Calculated properties

Task: estimate the a mean-field microkinetic model on rev-vdW-DF2 (worse than guessing on published processes) result for thermal ALD of Ir on Ir(111) using sequential pulses of Ir(Me-amd)(CO)2, O2 and CH3OH (doses: 10 Pa for 2 s then 100 Pa for 10 s then 100 Pa for 10 s, with 5 s purges, Me-amd: N,N'-dimethylacetamidinate) (remark: this model missed its lab check; the model has no sink for the precursor's carbon, so any that stays limits growth; rests on which adsorbates are assumed to crowd each other; the precursor may go on decomposing, so the real window may end far lower; the film may be impure; by-products leave only because the model's crowding weakens their binding).
Answer: T_min of the ALD window (scan range 50–400 °C) 225 °C

Task: estimate the r²SCAN+rVV10 result for a free-standing (110) film of 16 cation layers cut from monoclinic (P21/c) HfO2 (bare) (remark: this method missed its lab check).
Answer: deviation of the cation interplanar spacing d_7,8 from its bulk value (planes indexed from the surface, averaged over the two film surfaces) -0.2 % and deviation of the cation interplanar spacing d_8,9 from its bulk value (planes indexed from the surface, averaged over the two film surfaces) 0.1 %